Computed values

With PBEsol ΔSCF on r2SCAN+rVV10 geometries, we obtain for a surface Mo atom (bonded to H, O and 10 Mo; 1.1 Å below the adsorbate-free surface's top heavy atom) beside reacted acetylacetone (enol) (split into C5H7O2 (on Mo) and H (on Mo)) on Mo(110) surface with a 1/2 ML (2×1) oxygen overlayer in threefold sites (adsorbed at an areal density of 0.89/nm²) (remark: its lab check passed, but had no case like this; other products may be lower) a Mo 3d5/2 core-level binding energy relative to E_F (calibrated against one experimental peak) of 228.07 eV and a ΔBE(Mo 3d5/2) vs. the substrate peak of 0.18 eV.